Relaxed structures from a DFT study of a vacancy of O at the head-to-tail 90° domain wall on (011) in polar orthorhombic (Pca21) Hf0.5Zr0.5O2

They can include metastable forms and reference structures, such as a clean host or a free molecule. Learned potentials proposed many of the starting structures, and made any amorphous part.

The defect with the wall at one place (Hf44O175Zr44), relaxed in r2SCAN+rVV10:
263
Lattice="7.1427 5.2514 0 0 10.5027 0 3.5713 -0.0123 39.4817" pbc="T T T"
O 1.448 3.4 0.308
O 1.448 8.651 0.308
O 4.907 3.739 0.781
O 1.531 6.094 0.8
O 4.908 8.99 0.781
O 1.531 11.345 0.8
Zr 3.189 2.5 0.937
Zr 3.189 7.751 0.937
Zr 6.726 7.962 0.866
Zr 6.726 13.213 0.866
O 5.054 6.366 0.995
O 5.054 11.617 0.995
O 6.814 9.712 2.181
O 6.814 14.963 2.181
O 2.976 4.112 2.503
O 2.976 9.364 2.503
Hf 4.866 5.069 2.631
O 7.171 7.109 2.64
Hf 4.866 10.321 2.631
O 7.171 12.36 2.64
O 3.188 6.705 2.748
O 3.188 11.956 2.749
Hf 1.34 5.423 2.774
Hf 1.34 10.675 2.774
O 4.973 8.59 3.88
O 4.973 13.842 3.881
Zr 3.021 2.785 4.431
O 1.174 3.828 4.364
O 5.411 5.959 4.37
Zr 3.021 8.036 4.431
O 1.174 9.08 4.363
O 5.411 11.211 4.37
O 1.434 1.199 4.629
O 1.434 6.45 4.629
Zr 6.678 7.721 4.575
Zr 6.678 12.973 4.575
O 3.198 4.543 5.682
O 3.198 9.795 5.682
O 6.492 9.307 6.148
O 6.492 14.559 6.148
Hf 1.216 5.083 6.22
O 3.696 7.176 6.152
Hf 1.216 10.335 6.22
O 3.695 12.427 6.152
Hf 4.894 5.42 6.351
O 6.764 6.654 6.417
Hf 4.894 10.671 6.351
O 6.764 11.906 6.417
O 1.399 3.331 7.426
O 1.399 8.582 7.426
O 4.702 3.855 7.944
O 1.885 5.947 7.933
O 4.702 9.107 7.944
O 1.885 11.199 7.934
Zr 6.557 8.045 8.02
Zr 6.558 13.297 8.021
Zr 3.097 2.466 8.134
Zr 3.097 7.718 8.134
O 4.974 6.465 8.215
O 4.974 11.716 8.215
O 6.758 4.561 9.243
O 6.758 9.812 9.243
O 2.901 4.047 9.726
O 7.276 7.184 9.725
O 2.9 9.299 9.726
O 7.276 12.436 9.725
Hf 4.762 5.09 9.796
Hf 4.762 10.342 9.796
Hf 1.317 5.424 9.925
Hf 1.317 10.675 9.925
O 3.178 6.654 9.997
O 3.178 11.906 9.997
O 4.963 3.331 10.99
O 4.963 8.583 10.989
O 1.116 3.863 11.518
O 5.447 5.951 11.507
O 1.115 9.114 11.518
O 5.449 11.202 11.506
Zr 2.972 2.796 11.593
Zr 2.971 8.048 11.592
Zr 6.658 7.72 11.707
Zr 6.658 12.972 11.709
O 1.393 1.218 11.792
O 1.392 6.47 11.792
O 3.177 4.565 12.815
O 3.175 9.817 12.811
O 3.696 1.938 13.299
O 6.459 4.049 13.302
O 3.694 7.189 13.298
O 6.459 9.3 13.298
Hf 8.321 10.345 13.369
Hf 8.322 15.598 13.373
Hf 4.877 5.428 13.499
Hf 4.876 10.679 13.497
O 6.74 6.656 13.569
O 6.738 11.907 13.572
O 1.381 3.337 14.562
O 1.38 8.586 14.565
O 1.866 0.699 15.084
O 4.678 3.866 15.1
O 1.865 5.954 15.08
O 4.673 9.118 15.088
Zr 6.531 8.049 15.161
Zr 6.53 13.302 15.166
Zr 3.072 2.47 15.284
Zr 3.074 7.724 15.28
O 4.957 6.475 15.364
O 4.951 11.721 15.367
O 6.727 4.564 16.396
O 6.731 9.81 16.395
O 2.89 4.053 16.872
O 7.261 7.19 16.859
O 2.878 9.298 16.879
Hf 4.728 10.347 16.937
O 7.25 12.438 16.87
Hf 4.741 5.112 16.954
O 3.159 1.412 17.146
Hf 8.423 5.421 17.088
O 3.174 6.64 17.142
Hf 8.436 10.67 17.067
O 4.94 8.562 18.135
O 4.947 3.406 18.188
O 5.405 11.212 18.644
Zr 2.951 2.796 18.744
Zr 2.975 8.01 18.747
O 8.257 9.109 18.652
O 8.255 14.345 18.666
Zr 6.638 7.729 18.831
O 8.526 6.472 18.945
O 8.514 11.711 18.933
Zr 6.641 12.98 18.857
O 3.136 4.532 20.026
O 3.149 9.769 20.023
O 3.655 1.911 20.443
O 6.455 4.055 20.442
O 6.455 9.312 20.436
Hf 8.288 5.091 20.505
O 3.667 7.153 20.456
Hf 8.287 10.351 20.521
O 6.636 6.66 20.649
Hf 4.859 10.656 20.648
Hf 4.85 5.396 20.658
O 6.694 11.919 20.703
O 8.463 8.613 21.76
O 8.468 13.869 21.772
O 4.746 3.805 22.25
O 8.841 6.012 22.213
O 4.749 9.058 22.24
O 8.874 11.253 22.227
Zr 6.529 7.979 22.325
Zr 6.534 13.241 22.343
Zr 3.053 2.505 22.409
Zr 3.057 7.758 22.419
O 4.932 6.411 22.523
O 4.92 11.661 22.51
O 6.719 4.415 23.828
O 6.721 9.667 23.813
O 2.923 4.11 23.904
O 2.925 9.369 23.896
Hf 4.708 5.092 24.136
O 7.113 7.07 24.058
Hf 4.713 10.345 24.129
O 7.107 12.314 24.063
O 3.043 1.468 24.213
Hf 8.452 5.391 24.23
O 3.046 6.719 24.223
Hf 8.453 10.636 24.235
O 4.918 3.39 25.41
O 4.917 8.642 25.405
O 4.849 6.087 25.898
O 8.602 8.976 25.88
O 4.841 11.335 25.895
O 8.607 14.228 25.878
Zr 3.177 2.488 26.033
Zr 3.179 7.739 26.039
Zr 6.782 7.947 25.961
Zr 6.786 13.202 25.964
O 8.458 6.353 26.091
O 8.458 11.605 26.094
O 6.703 4.446 27.281
O 6.7 9.697 27.279
O 3.397 4.102 27.599
O 3.398 9.353 27.601
Hf 8.65 5.058 27.729
O 6.352 7.093 27.738
Hf 8.648 10.308 27.729
O 6.35 12.346 27.737
O 3.187 1.443 27.844
O 3.189 6.693 27.846
Hf 5.035 5.41 27.871
Hf 5.034 10.663 27.869
O 8.548 8.581 28.983
O 8.549 13.832 28.982
Zr 3.357 2.771 29.529
O 5.204 3.813 29.46
O 8.118 5.95 29.469
Zr 3.358 8.022 29.53
O 5.204 9.064 29.461
O 8.117 11.201 29.469
O 4.948 6.436 29.726
Zr 6.843 7.71 29.673
O 4.947 11.687 29.725
Zr 6.844 12.962 29.673
O 3.187 4.525 30.789
O 3.187 9.776 30.79
O 7.03 4.048 31.247
O 7.03 9.299 31.247
Hf 5.167 5.074 31.319
O 9.842 7.158 31.251
Hf 5.167 10.326 31.318
O 9.842 12.41 31.251
Hf 8.634 5.405 31.451
O 6.767 6.645 31.514
Hf 8.634 10.656 31.451
O 6.767 11.896 31.513
O 4.996 3.329 32.542
O 4.995 8.581 32.543
O 4.522 5.942 33.033
O 8.817 9.086 33.039
O 4.522 11.193 33.033
O 8.817 14.338 33.04
Zr 6.973 8.025 33.122
Zr 6.973 13.276 33.122
Zr 3.295 2.463 33.234
Zr 3.295 7.715 33.234
O 8.562 6.448 33.313
O 8.562 11.699 33.313
O 6.787 4.513 34.412
O 6.787 9.764 34.412
O 3.472 4.047 34.819
O 6.285 7.146 34.825
O 3.472 9.298 34.819
O 6.285 12.398 34.825
Hf 8.778 5.09 34.903
Hf 8.778 10.341 34.903
Hf 5.07 5.395 35.032
Hf 5.07 10.646 35.032
O 3.239 1.406 35.086
O 3.239 6.658 35.086
O 8.609 8.615 36.161
O 8.609 13.866 36.161
O 5.184 3.806 36.624
O 8.203 5.999 36.608
O 5.184 9.058 36.624
O 8.203 11.25 36.608
Zr 3.4 2.732 36.723
Zr 3.4 7.984 36.723
Zr 6.875 7.753 36.794
Zr 6.875 13.005 36.794
O 5.013 6.408 36.895
O 5.013 11.659 36.895
O 10.358 9.666 38.207
O 10.358 14.917 38.208
O 7.007 4.11 38.288
O 7.007 9.362 38.289
O 9.973 7.061 38.447
O 9.972 12.313 38.446
Hf 5.225 5.093 38.516
Hf 5.225 10.344 38.516
Hf 8.623 5.385 38.618
O 6.892 6.721 38.603
Hf 8.623 10.636 38.618
O 6.892 11.972 38.602
